tetragonal titanium iron cobalt silicide (TiFeCo4Si2) [P4/mmm, No. 123] by r2SCAN -> D_calc 7.25 g/cm³, ΔE vs. competing phases 15 meV atom⁻¹, atomisation energy per atom 5.23 eV atom⁻¹, total density of states (TDOS) at E_F 0.15 per eV per atom
tetragonal Mo-Co-Pt compound MoCoPt2 [P4/mmm, No. 123] by r2SCAN -> D_calc 15.86 g/cm³, ΔE vs. competing phases 203 meV atom⁻¹, atomisation energy per atom 5.52 eV atom⁻¹, total density of states (TDOS) at E_F 0.85 per eV per atom
hexagonal C3CoN3Sr3 [P63/m, No. 176] by r2SCAN -> D_calc 3.78 g/cm³, ΔE vs. competing phases -92 meV atom⁻¹, atomisation energy per atom 5.46 eV atom⁻¹
orthorhombic potassium copper niobium selenide (KCu2NbSe4) [Ama2, No. 40] by r2SCAN -> D_calc 4.56 g/cm³, ΔE vs. competing phases -2 meV atom⁻¹, atomisation energy per atom 4.02 eV atom⁻¹